1. tetragonal sodium perrhenate(112) surface in I4_1/a, no. 88, terminated by O over O, O and O, from the bulk band edges: HSE CBM depth below vacuum 4.01 eV
2. monoclinic Be2MgTe3 in Cc, no. 9, interstitial Mg (Mg(i)): r2SCAN+rVV10 with HSE06 band edges zero-phonon line energy E_ZPL for capture of a hole by the defect with charge +1 2.00 eV, reorganization energy for hole capture by the q = +1 defect 0.13 eV, emission peak energy for radiative hole capture in charge state +1 1.87 eV, luminescence band width at 300 K for capture of a hole by the defect with charge +1 0.19 eV
3. cubic calcium fluoride in Fm-3m, no. 225, Y incorporated on the Ca sublattice adjacent to La incorporated on the Ca sublattice (YCa–LaCa): PBE0 (remark: the host may rearrange around La_Ca–Y_Ca(0); the host may rearrange around La_Ca–Y_Ca(-1)) (−1/0) defect level above the top of the valence band 8.98 eV
4. triclinic Ru3Sr2O10 in P-1, no. 2: r²SCAN V/N 12.3 Å^3/atom
5. monoclinic Al4P6S18 in C2, no. 5, F incorporated on the S sublattice (FS), Wyckoff position 4c at (0.08, 0.02, 0.76): r2SCAN+rVV10 with HSE06 band edges (remark: further charges may be stable) (−1/+1) defect level above the top of the valence band 1.29 eV, (−1/+1) defect level below the bottom of the conduction band 1.92 eV
6. tetragonal AlFe6Ge(100) surface in P4/mmm, no. 123, terminated by 4 Fe over Fe2AlGe and, on the other side, terminated by Fe2AlGe over 4 Fe: r²SCAN average surface energy of the two slab faces 2.22 J/m2, average isotropic surface stress (positive = tensile) 2.5 N/m
7. α-Zr5Si4(001) surface, terminated by Zr over Zr and Si: r²SCAN vacuum work function 3.25 eV
8. TiSn7O16 in Immm, (110) surface, ending in 4 O over 4 Sn, from the bulk band edges: r²SCAN CBM depth below vacuum 6.04 eV
9. antifluorite sodium selenide, interstitial Se (Se(i)): HSE (remark: further charges may be stable) (0/+2) defect level above the top of the valence band 0.45 eV, (0/+2) defect level below the bottom of the conduction band 2.59 eV, (−2/0) defect level above the top of the valence band 2.53 eV, (−2/0) defect level below the bottom of the conduction band 0.52 eV
10. Ba3Mn2IrO9 in R-3m: r²SCAN energy above the convex hull 29 meV atom⁻¹, cohesive energy per atom 5.34 eV atom⁻¹, D_calc 7.14 g cm⁻³, E_form (SOC) -2.335 eV atom⁻¹
11. orthorhombic antimony selenide, P incorporated on the Sb sublattice (PSb), 4c site (0.03, 0.25, 0.17), most favorable growth conditions for this defect: r2SCAN+rVV10 with HSE06 band edges (remark: further charges may be stable) formation energy (E_F = E_g/2) 0.37 eV
12. hexagonal PdNiSi(11-21) surface in P-62m, no. 189, terminated by 2 Si over 2 Pd: r²SCAN vacuum work function 5.05 eV
13. Co2AlSi2 in P-3m1, (10-10) surface, ending in half a plane of Al over CoSi: r²SCAN surface relaxation Δz of the outer Al atoms (relative to the slab center, outward positive) 0.04 Å
14. HfSiO4 in I41/amd, Cl on O's site, in the growth that favours it most: r2SCAN with HSE06 band edges formation energy (E_F = E_g/2) 2.51 eV
15. YAl3N4 in Cm, Mg on Y's site: HSE no-phonon line energy for electron trapping by the defect in charge state 0 2.76 eV, Franck-Condon shift d_FC for capture of an electron by a center of charge 0 0.84 eV, average phonon energy for electron capture in charge state 0 67 meV, Huang–Rhys factor S (lower bound, electron capture, q = 0) 12.5, classical ΔE_b for nonradiative electron capture at charge 0 1.11 eV, peak photon energy emitted if electron capture by the 0 charge state is radiative 1.93 eV
16. monoclinic Zn2HgSe3 in Cc, no. 9, Li incorporated on the Zn sublattice (LiZn), 4a site, fractional coordinates 0.0, 0.25, 0.51, growth limit where the defect forms most readily: r2SCAN+rVV10 with HSE06 band edges formation energy (E_F = E_g/2) 0.17 eV